{"formula": "α-Al2O3", "sg": "R-3c", "case": "Si on Al's site next to a vacancy of Al, charge +1, C3 symmetry", "xc": "PBEsol at r2SCAN's lattice", "remark": "the ground state's spin is unsure", "average distance between the defect Si atom and 3 neighboring O atoms [angstrom]": 1.780}
{"formula": "HfO2", "sg": "Pca21", "case": "Si on Hf's site next to Si on Hf's site, charge -2, C1 symmetry", "xc": "r²SCAN", "average Si–O bond length (3 bonds) for the defect Si atom closer to its nearest O [angstrom]": 1.658, "average Si–O bond length (3 bonds) for the defect Si atom farther from its nearest O [angstrom]": 1.662, "total spin magnetic moment [μ_B]": 0}
{"formula": "ordered Hf0.5Zr0.5O2", "sg": "Pc, no. 7", "case": "Al_Zr-Si_Hf pair, polar orthorhombic phase, alternating Hf and Zr (001) layers, charge state -1, C1 symmetry", "xc": "r²SCAN", "mean Si–O distance over 3 neighbors of the defect Si atom in a 96-site cell with one k-point [angstrom]": 1.753, "total spin magnetic moment [μ_B]": 0}
{"formula": "bixbyite In2O3", "case": "N_O-Si_In pair, charge state +4, C1 symmetry", "xc": "PBEsol at r2SCAN's lattice", "remark": "the defect has a further local mode, which wasn't calculated", "average distance between the defect Si atom and 3 neighboring O atoms [angstrom]": 1.643, "average distance between the defect N atom and 2 neighboring O atoms [angstrom]": 1.453}